Formula  Space group  Case  Theory  Remark  E_f [eV]
ordered Ga0.5Al0.5Sb  Cm  neutral missing gallium atom (v_Ga) (site 1 of 3), 36-atom supercell, referenced to the pure elements  PET-MAD-S 1.6 (machine-learned potential)  -  2.62
rhombohedral GeSe  -  neutral missing germanium atom (v_Ge), 32-site supercell, μ_Ge at the Ge-rich limit  rev-vdW-DF2  -  0.99
half-Heusler ScPdSb  F-43m  neutral missing scandium atom (v_Sc), 24-atom supercell, referenced to the pure elements  r2SCAN  doubtful  3.85
SnReS4  P-6m2  neutral missing sulfur atom (v_S) (next to 3 Sn), 24-atom supercell, referenced to the pure elements  PET-OMat-S (machine-learned potential)  doubtful: it includes the strain energy of another functional's geometry  0.78